DFT results

formula, space group, system, method, result
cubic Sr2Ge, Fm-3m, (331) face, r2SCAN, surface energy 0.57 J/m²
triclinic AgBr2, P-1, -, r2SCAN+rVV10, volume 27.1 Å³ per atom
hexagonal InHf4C3, P63/mmc, -, G0W0@r2SCAN, lifetime of electrons at 2 eV by G0W0 10.9 fs; inelastic mean free path of electrons at 2 eV by G0W0 5.0 nm; inelastic mean free path of electrons at 5 eV by G0W0 1.0 nm; lifetime of holes at 2 eV by G0W0 12.8 fs; inelastic mean free path of holes at 2 eV by G0W0 5.4 nm
low-temperature WLa2O6, -, -, HSE06, theoretical least direct gap 4.81 eV; theoretical band gap with spin-orbit coupling 4.67 eV
orthorhombic Sn2Sr3O7, Cmc21, -, "r2SCANh, of the electrons alone, at long wavelengths", birefringence 0.011; refractive index 1.897
tetragonal TaTi2Si2, P4/mbm, -, r2SCAN, volume 15.2 Å³ per atom
Ir2TiAl, I4/mmm, -, r2SCAN, energy of formation -1.01 eV per atom
monoclinic Al8Mo3, C2/m, -, r2SCAN, theoretical band gap 0.00 eV
triclinic Zn3Cu6As4S12, P1, -, r2SCAN+rVV10, net moment 0.00 μB per atom
tetragonal Sn2InAgBa, I4mm, (213) face, r2SCAN, surface energy 0.61 J/m²
monoclinic MoCrO4, C2/m, -, r2SCAN+U, largest atomic moment 2.40 μB; magnetisation 0.00 T; lead of parallel spins over the best other order -20 meV per magnetic atom
Mn3Fe2Si3, P63/mcm, -, "r2SCAN, Reuss's bound at 300 K", Reuss bulk modulus at 300 K by r2SCAN 144.6 GPa